Computed values

1. TaRhCoZn (F-43m): PET-OMat-S (machine-learned potential) (remark: doubtful: the cell is unstable against strain in DFT) modulus of rigidity (Hill average) 52.25 GPa, Hill-averaged Young's modulus 144.0 GPa, elastic stiffness coefficient c11 222.5 GPa, elastic stiffness coefficient c12 184.2 GPa, elastic stiffness coefficient c44 99.46 GPa, VRH Poisson's ratio 0.378
2. NbRh₃ (Pm3̄m, #221), (311) surface plane, 3.5 Å film: DFT (LDA) electronic DOS in a window of about ±0.2 eV centered on the Fermi energy 1.542 states/eV per atom
3. Ga₂Al₂NP₃ (Cm, #8), (010) surface plane, 5.5 Å film: DFT-HSE06 surface energy 0.90 J m⁻²
4. YAg5 (F-43m), neutral Ag-on-Y antisite, 24-atom cell, Ag-rich: vdW-DF-cx (remark: doubtful: it includes the strain energy of another functional's geometry) defect formation enthalpy ΔHf 1.33 eV
5. Ga₂AlP₃ (Cm, #8), neutral vacancy on the aluminum sublattice (V_Al) (site 1 of 2), 36-atom cell: r2SCAN+D3(BJ) (remark: doubtful: the moment doesn't fit the electron count, so bands are partly filled on this k-mesh) M_tot per cell 1.556 Bohr magnetons, highest spin magnetic moment among all atomic sites 0.347 Bohr magnetons
6. Pb₄CdS₃Se₂ (I4mm, #107): DFT (LDA) (remark: doubtful: it includes the strain energy of another functional's geometry) formation energy -0.53 eV/atom
7. SrMg₂Rh₂ (P4/mbm, #127), (100) surface plane, 11.6 Å film: DFT-r2SCAN electron work function 3.82 eV
8. WMo2VTe8 (P-6m2), Nb substituting for W, 1 in 4: B1WC (remark: doubtful: the moment doesn't fit the electron count, so bands are partly filled on this k-mesh) theoretical energy gap between occupied and unoccupied states 0.000 eV, M_tot per cell 4.5 Bohr magnetons, highest spin magnetic moment among all atomic sites 1.194 Bohr magnetons
9. Hf₅S₂Se₆Te₂ (P3m1, #156): rVV10 electronic DOS in a window of about ±0.4 eV centered on the Fermi energy 0.222 states/eV per atom
10. LaPdHg (P6̄2m, #189): PET-OMAD-S (machine-learned potential) formation energy -0.80 eV/atom
11. ordered Cs₀.₆Rb₀.₄I (C2/m, #12): DFT-PBEsol effective mass of electrons 0.33 m0
12. MgTl₂SiTe₄ (I4̄2m, #121), neutral vacancy on the silicon sublattice (V_Si), 32-atom cell, from the pure elements: DFT-HSE06 (remark: doubtful: it includes the strain energy of another functional's geometry) defect formation enthalpy ΔHf 2.35 eV
13. Ca₂CrNbO₆ (P2₁/c, #14): DFT-r2SCAN (remark: not the ground state; doubtful) direction-averaged hole mass mh (harmonic mean) 4.072 m0
14. rhombohedral WS₂: TASK theoretical energy gap 1.32 eV [experiment: optical gap = 2.07 eV (3R)]
15. Ru₅Rh (C2/m, #12), (100) surface plane, 14.1 Å film: DFT-PBEsol theoretical energy gap 0.00 eV
16. ordered In₀.₂Ga₀.₈As (Cm, #8), neutral vacancy on the arsenic sublattice (V_As) (site 3 of 5), 30-atom cell: DFT-PBEsol theoretical energy gap between occupied and unoccupied states 0.000 eV
17. Ni₂ZnPb₄ (C2/m, #12): DFT-PBEsol electronic DOS in a window of about ±0.4 eV centered on the Fermi energy 0.480 states/eV per atom
18. Hf2WTiO8 (Pm): PBEsol+DMFT largest paramagnetic-state d-shell local moment at long times 0.066 Bohr magnetons, maximum instantaneous local moment of a d shell 1.124 Bohr magnetons
19. Hf₆VSb₂ (P6̄2m, #189): OFR2 mean atomic volume 20.6 Å3/atom
20. hexagonal Nb₅Si₃, manganese atom occupying a niobium lattice site (Mn_Nb) (8-fold site), 1 in 20: PET-OMat-S (machine-learned potential) energy of substitution 0.36 eV
21. VTeI (P2₁/m, #11), free-standing 2D crystal, 2 layers: DFT (LDA) VBM depth below vacuum 4.92 eV
22. ZrTaSeTe₃ (P3m1, #156), neutral vacancy on the tellurium sublattice (V_Te) (site 1 of 3), 24-atom cell: HSE06+D3(BJ) electronic DOS in a window of about ±0.4 eV centered on the Fermi energy 0.236 states/eV per atom
23. ordered In₀.₇₅Ga₀.₂₅N (R3̄m, #166): HSE12s theoretical direct gap Eg,dir 1.562 eV
24. Pd₂Cu₇ (P3̄1m, #162), (112̄0) surface plane, 6.8 Å film: DFT (LDA) (remark: doubtful: it includes the strain energy of another functional's geometry) surface energy 2.15 J m⁻²